r²SCAN gives a neutral chlorine vacancy defect in cubic Cl$_{3}$MgRb (relative to the pure elements, supercell of 40 atoms) a defect formation energy of 4.8 eV.